Within r2SCAN, an O atom (bonded to 1 In and 2 Zn; 2.77 Å from the defect) at an O vacancy holding one H (charge -1; as H on metal; the missing O was bonded to 3 In; nearest metals In at 2.1 Å, In at 2.1 Å, In at 2.3 Å, In at 3.5 Å and Zn at 3.5 Å) in amorphous In-Zn oxide (In:Zn = 1:5) (remark: not checked against measurements; a learned potential made the glass; it may ionize in a larger cell; metals trap two of the electrons, and in HSE06 such forms are almost never as stable as charge +1; without the cell's charged background, about 0.2 eV higher per unit of positive charge; with the core hole its sign may differ) is found to have an initial-state O 1s binding-energy shift (relative to its element's mean in the defect-free film) of -0.59 eV and an initial-state O 1s binding-energy shift (relative to the same atom without the defect) of -0.10 eV.